Simulation summary

HSE06 on r²SCAN geometries predicts that an O atom (bonded to 2 In and 2 Zn; 2.87 Å from the defect) (the higher in coupling of 2 such) at an O vacancy holding one H (charge -1; as H on metal; the missing O was bonded to 2 In and 2 Zn; nearest metals Zn at 1.9 Å, In at 2.1 Å, Zn at 2.4 Å, In at 2.5 Å and Zn at 2.9 Å) in amorphous In-Zn-O with In:Zn = 1:2 (remark: such values missed their lab check; a learned potential made the glass; it may ionize in a larger cell; metals trap two of the electrons, and in HSE06 such forms are almost never as stable as charge +1; includes a lasting rearrangement of the glass) has a quadrupole coupling C_Q of ¹⁷O of 3.36 MHz.
LC-ωPBE-D3(BJ)/SMD//B3LYP-D4 predicts that the aqueous cleavage of the W-O bond of WO2(OH)-OWO2OH (a cluster model of WO3) by acid hydrolysis with H3O⁺ (6 further explicit waters, etchant at 1 mol/L, hydrolysis) (remark: this method missed its lab check; includes the metal's uptake of water; the metal may hold too few waters; forms with a further bridge, which can be much lower, were left out) has a Gibbs energy of the reactant complex relative to the separated reactants (25 °C) of -55.0 kJ/mol, a Gibbs energy of the transition state relative to the separated reactants (W-O breaks, 25 °C) of -2.4 kJ/mol and a Gibbs energy of the product complex relative to the separated reactants (25 °C) of -24.3 kJ/mol.
r²SCAN+rVV10 predicts that a vacuum-separated Hf0.5Zr0.5O2 (001) slab containing 6 cation planes and constructed from the non-centrosymmetric orthorhombic structure (space group Pca2_1) (polar axis c, Hf and Zr in alternate planes, with 2 × (O added as a peroxide) on each face per 26 Å² cell, faces named by its polarization as cut) (remark: not checked against measurements; the film left that phase as it relaxed, and what it became depends on the search) has a vacuum level at the polarization's positive face minus that at its negative face of 0.02 eV.
HSE06 at r²SCAN's lattice predicts that C replacing As next to an As monovacancy (C_As–V_As) in cubic AlAs (charge 0, Cs symmetry, local vibrational mode: the 2nd highest of 11 found about its light atoms) (remark: the defect has a further local mode, which wasn't calculated) has a harmonic wavenumber (64-site cell, one k-point) of 612 cm-1.
r2SCAN gives an isolated 1.21 nm thick (110) slab of Rh (Fm-3m, #225) (slab of 9 atomic layers, ordered N adlayer (9.8 atoms/nm²) on the top surface, 300 K, transport along [1-10], projected onto atomic spheres) (remark: magnetic here, unlike the bulk, perhaps spuriously; functionals differ widely on its moments) a share of the ballistic conductance (on the adsorbed N) of 1.0 %, a share of the ballistic conductance (layer 1 from the top) of 9.0 %, a share of the ballistic conductance (layer 2 from the top) of 8.7 %, a share of the ballistic conductance (layer 3 from the top) of 14.0 %, a share of the ballistic conductance (layer 4 from the top) of 12.0 % and a share of the ballistic conductance (layer 5 from the top) of 10.2 %.
DD-RSH-CAM + a hydrogenic model with r²SCAN's band mass gives Sn on Al's site in Al4Sb3As (P-43m) (an ordered alloy) (remark: spin-orbit coupling matters here, and is left out; this method missed its lab check) a transition level above valence band (+1/0) of 1.45 eV and a transition level below conduction band (+1/0) of 0.02 eV.
rev-vdW-DF2 predicts that the reaction SiH2I2* → SiHI2* + H* on Si-terminated Mo3Si(110) precovered with 17.0 O per nm² (1.35 nm² cell) (remark: this method missed its lab check on clean surfaces' barriers; the layer has a lower arrangement that the search missed; the barrier may be too high, as the path starts above the reactants' lowest state; the saddle has no imaginary mode on a rigid slab; the surface itself rearranges; counts from the reactant's rearranged layer; the top may be too high, as its layer is in a higher form than the reactant's; the search may have missed a lower arrangement of the layer; may include a further rebuilding of the surface; any barrier to entering the layer is left out; the saddle is mainly another motion than the bond's breaking) has an energy of the transition state relative to the gas-phase reactant of 0.06 eV.
transition-state theory on rev-vdW-DF2//r²SCAN+rVV10 gives the ligand transfer F* + SiI(CH3)3 → I* + SiF(CH3)3, which hands I to a top Li atom (originally bonded to 5 F) on LiF (100) (1.18 nm² slab cell) (remark: r2SCAN+rVV10 missed its lab check on barriers; the products lie above the transition state) a log10 of the rate constant of crossing the barrier in s⁻¹ (from the adsorbed state, 150 °C) of -3.2, a log10 of the rate constant of crossing the barrier in s⁻¹ (from the adsorbed state, 250 °C) of -0.2 and a log10 of the rate constant of crossing the barrier in s⁻¹ (from the adsorbed state, 350 °C) of 1.9.
ωB97M-V/SMD//B3LYP-D4 predicts that the intermediate in the aqueous cleavage of the W-N bond of WO2(OH)-NHWO2OH (a cluster model of the oxidised surface of a nitride of W) by F⁻ (3 further explicit waters, etchant at 1 mol/L, a path on which the metal first binds the new group; at this point: with the bond whole and a new group other than water on the metal) has a W-N Wiberg bond order (bond to the leaving group) of 0.55, an intrinsic atomic orbital charge on the central W of 2.07 e, an intrinsic atomic orbital charge on the leaving N of -0.97 e and a W-F Wiberg bond order (new bond) of 0.44.
RPBE//rev-vdW-DF2 gives the reaction Ni(CH3C(O)CHC(CH2)O)(acac)* → Ni(acac)* + CH3C(O)CHC(CH2)O* on Al-terminated NiAl(100) (acac: acetylacetonate) (remark: the barrier may be far too high, as the path may not begin at the reactant's lowest pose) an activation barrier from the adsorbed reactant of 0.53 eV.
binary-encounter-Bethe (BEB) theory on G0W0 levels//ωB97X-D3(BJ) predicts that gaseous RhCp(PF3) (name: (cyclopentadienyl)(trifluorophosphine)rhodium) (remark: not checked against measurements; a ground state's spin is unsure) has a total electron-impact ionization cross section at 8 eV of 0.226 Å², a total electron-impact ionization cross section at 10 eV of 1.14 Å², a total electron-impact ionization cross section at 12 eV of 2.56 Å², a total electron-impact ionization cross section at 15 eV of 4.92 Å², a total electron-impact ionization cross section at 20 eV of 9.57 Å² and a total electron-impact ionization cross section at 30 eV of 16.9 Å².
TASK gives HfO2/GaAs(110) interface with a nearby arsenic vacancy (7.1 Å into the GaAs from interface 1, the upper (110) face of GaAs against HfO2, site bonded to 4 Ga) (remark: one site in one model; a metastable level in HSE06; the defect moves or rebonds away from this site; the same calculation in HSE06 missed its lab check) a transition level above valence band of GaAs (-1/-2) of 1.12 eV and a transition level above valence band of GaAs (-2/-3) of 0.57 eV.
HSE06 on r²SCAN geometries predicts that a Ga atom (bonded to 4 O; 3.30 Å from the defect) at an O vacancy with one H 4.1 Å away (charge +1; as H on metal; the missing O was bonded to 2 Ga and 1 Zn; the metals nearest to the vacant site are Zn at 2.0 Å, Ga at 2.5 Å, Ga at 3.3 Å, In at 3.6 Å and In at 3.7 Å) in InGaZnO4 in a low-density amorphous state at 4.75 g/cm³ (remark: such values missed their lab check; a learned potential made the glass; includes a lasting rearrangement of the glass) has a quadrupole coupling C_Q of ⁷¹Ga of 18.8 MHz.
HSE06 gives Fe replacing Ga next to Zn replacing Ga (Fe_Ga–Zn_Ga) in alpha-GaN (charge 0, spin 2, about C1 symmetry, nucleus: Ga with 4 N at 1.94 to 1.97 Å, 3.21 Å from the atom with the most spin) (remark: the isotropic part lacks core polarization) an isotropic ⁶⁹Ga hyperfine coupling a of 13.2 MHz and an axial ⁶⁹Ga hyperfine coupling b (A∥ = a + 2b) of 1.34 MHz.
PBEsol predicts that a single W adatom on Mo(110) with Ir in a quarter of its top layer (remark: the same calculation in r2SCAN+rVV10 missed its lab check on metal adatoms; the added element's arrangement is assumed) has an adsorption energy from the free atom (negative if bound) of -7.721 eV.
rev-vdW-DF2 gives the band of the O-H stretch of weakly hydrogen-bonded OH bonded to Si (the higher in wavenumber of 2 such; 2 modes per cell) at the reacting site before the step O-SiMe3* + WF6 → O-WF5* + SiMe3F (earlier: SiMe3(NMe2) binds at O-H and loses NMe2 as HNMe2) on hydroxylated (101) face of α-cristobalite SiO2 with 4.9 OH nm⁻² present as single silanols (1.6 nm² per periodic cell) (remark: such values missed their lab check in r2SCAN+rVV10) a harmonic wavenumber (intensity-weighted mean) of 3608 cm-1.
optB88-vdW//rev-vdW-DF2 predicts that the reaction Al(acac)I* → Al(acac)* + I* on Al/Cu-terminated η2-CuAl(001) (axes b < c < a) (acac: acetylacetonate) (remark: this method puts whole depositions too far uphill) has a reaction energy (each species adsorbed separately) of 0.36 eV.
ωB97X-D3(BJ) predicts that the product complex of the gas-phase protolysis Nb((CH3)3CN)(N(CH3)2)3 + N2H4 → Nb((CH3)3CN)(N(CH3)2)2(NH2NH) + HN(CH3)2 (spin-zero state) has an entropy at 298 K and 1 bar relative to the separated reactants of -185.9 J/(mol K) and a total Hirshfeld charge on the first reactant's atoms of 0.01 e.
r²SCAN ΔSCF on r²SCAN+rVV10 geometries gives a surface O atom (bonded to H and 2 Al, and to Al of the adsorbate; donating 2 H bonds to O; level with the adsorbate-free surface's top heavy atom; one of 3 alike) beside intact adsorbed Al2Cl6 on hydroxyl-terminated α-Al2O3(0001) at a bridging OH coverage of 15.3 nm⁻² (θ = 0.73 nm⁻²) (remark: its lab check passed, but had no case like this; partly dissociated, with a bond stretched by over 18%) a core-level O 1s binding energy (from the vacuum level of the adsorbate-free surface, calibrated to one measured line) of 536.49 eV, a core-level O 1s binding-energy shift (relative to the substrate's own line) of 2.25 eV, an initial-state part of the O 1s shift (relative to the substrate's own line) of 1.65 eV and a final-state (screening) part of the O 1s shift (relative to the substrate's own line) of 0.60 eV.
r²SCAN on r²SCAN+rVV10 geometries predicts that an N atom (bonded to 2 C and Si) of intact adsorbed SiH(NMe2)3 on bare cubic TaN(100), distorted (coverage 0.65 per nm²) (remark: the thin slab distorts; the surface is metastable, as it has a lower form; the hole is probably overscreened in this small cell) has a Bader charge of N (with the core hole, counting its charge) of -1.32 e and an adsorbate's gain of Bader electrons with the core hole (which overstates the charge transfer) of 0.57.
rev-vdW-DF2 gives CHOH adsorbed on Ir(211) precovered with 1.6 hfac per nm² (1.82 nm² cell, hfac: hexafluoroacetylacetonate) (remark: this method missed its lab check on clean surfaces; the clean surface's cell may differ in width) a change in adsorption energy from the clean surface (positive if weaker) of -0.07 eV.
harmonic transition-state theory on rev-vdW-DF2 predicts that the reaction Ni(CH2CHCH2)(Cp)* → Ni(CH2CHCH)(Cp)* + H* on Ni/Si-terminated NiSi(010) (axes b < a < c) (remark: this method missed its lab check on barriers; an adsorbate's ring lies on the surface, and has nearly left its metal) has a log10 of the backward rate constant in s⁻¹ (300 °C, per site at unit coverages) of 1.0.
ωB97X-D3(BJ) gives gaseous NbCl5(thf)⁻ (doublet, anion of: pentachloro(tetrahydrofuran)niobium) a largest Cl-Nb-O angle of 180 degrees.
harmonic transition-state theory on rev-vdW-DF2 predicts that the reaction Cu(hfac)(cod)* → Cu(CF3C(O)CC(CF3)O)(cod)* + H* on Al-terminated θ-CuAl2(001) precovered with 1.6 hfac per nm² (1.83 nm² cell, cod: 1,5-cyclooctadiene, hfac: hexafluoroacetylacetonate) (remark: this method missed its lab check on clean surfaces' barriers; the surface itself rearranges; the layer rearranges into a higher form than its reference, and a lower one may exist; an adsorbed state may be short-lived; it may split as it lands; may be too fast, as any rise to the separated fragments isn't counted) has a log10 of the forward rate constant in s⁻¹ (200 °C) of -7.8, a log10 of the forward rate constant in s⁻¹ (300 °C) of -4.1 and a log10 of the forward rate constant in s⁻¹ (400 °C) of -1.5.
transition-state theory with Eckart tunneling on PBE0-D3(BJ)//ωB97X-D3(BJ) predicts that the gas-phase reaction HfCpCl3 + Si(OCH3)(OSiH3)3 → Hf(CH3O)Cl3 + Si(OSiH3)3(cyclo[CHCHCHCHCH]) (second reactant: a molecular model of a methoxy group; surface modeled: silica) (remark: not checked against measurements; another of the model's groups binds in the highest saddle, which may lie too low) has a log10 of the rate constant in cm³ molecule⁻¹ s⁻¹ (100 °C, high-pressure limit) of -36.0, a log10 of the rate constant in cm³ molecule⁻¹ s⁻¹ (200 °C, high-pressure limit) of -32.2, a log10 of the rate constant in cm³ molecule⁻¹ s⁻¹ (300 °C, high-pressure limit) of -29.7 and a log10 of the rate constant in cm³ molecule⁻¹ s⁻¹ (400 °C, high-pressure limit) of -27.9.
r²SCAN on r²SCAN+rVV10 geometries predicts that a surface O atom (bonded to 2 In, and to N of the adsorbate; 0.1 Å below the adsorbate-free surface's top heavy atom) beside reacted NF3 (split into NO (with O from the slab, on O) and 3 × F (on In)) on clean bixbyite In2O3(111) surface (θ = 0.56 nm⁻²) (remark: other products may be lower; less sure, as electrons probably drifted into a level that the hole pulls down) has a Bader charge of O (with the core hole, counting its charge) of -0.53 e.
r²SCAN+rVV10 on rev-vdW-DF2 geometries predicts that an ordered monolayer of the amine C12H27N (R-NH2 → RNH2*, R = dodecyl) on (111) face of bare nickel (3.85 molecules/nm², 1 per cell) (remark: not checked against measurements; uncertain by about 0.2 μB) has a change in the ferromagnetic slab's spin moment on coating of -0.3 μB per molecule.
r2SCAN predicts that N replacing C next to P replacing Si (N_C–P_Si) in 4H-SiC (P63mc, #186) (4H polytype, charge 0, Cs symmetry, atom: the defect's P, with 3 C and 3 Si as neighbours) has an on-site force constant (stiffest axis, with all other atoms held) of 33.6 eV/Å², an on-site force constant (middle axis, with all other atoms held) of 33.3 eV/Å² and an on-site force constant (softest axis, with all other atoms held) of 10.6 eV/Å².
LAK on r²SCAN geometries predicts that an O atom (bonded to 2 In and 2 Ga at 1.94 to 2.36 Å) in amorphous In-Ga-O with In:Ga = 3:1 (no defects, quench #8) (remark: such values missed their lab check; a learned potential made the glass) has a quadrupole coupling C_Q of ¹⁷O of -3.94 MHz.
r²SCAN-D4//ωB97X-D3(BJ) gives an intermediate minimum on the potential energy surface for the gas-phase oxidative addition RuCl2(CO)2 + CH4 → RuH(CH3)Cl2(CO)2 (spin singlet, original and newly formed bonds coexisting) (remark: not checked against measurements) an enthalpy at 298 K relative to the separated reactants of -17.3 kJ/mol.
harmonic transition-state theory on RPBE//rev-vdW-DF2 predicts that the reaction H2* → 2 H* on Al/Sc-terminated Al3Sc(111) precovered with 8.6 Cl per nm² (1.16 nm² cell) has a log10 of the forward rate constant in s⁻¹ (200 °C) of 0.8, a log10 of the forward rate constant in s⁻¹ (300 °C) of 2.3, a log10 of the forward rate constant in s⁻¹ (400 °C) of 3.3, a log10 of the backward rate constant in s⁻¹ (300 °C, per site at unit coverages) of 3.7 and a log10 of the reaction probability per collision from the gas (300 °C, if the layer doesn't block it) of -9.7.
r2SCAN gives interstitial H in amorphous In-Al-Zn oxide (In:Al:Zn = 3:1:2) (mean over O sites bonded to 4 In) (remark: a learned potential made the glass; not checked against measurements) an energy relative to the average O site (charge +1) of -0.02 eV.